Simulation summary

DFT (PBE) gives BaSrIn2O5 [Cc] a lowest optical phonon at the zone centre (negative if imaginary) of 74.65 cm⁻¹.

PET-MAD-S 1.6 (machine-learned potential) predicts that BaZrTe3 [P6_3/mmc] has a lowest optical phonon at the zone centre (negative if imaginary) of -45.95 cm⁻¹.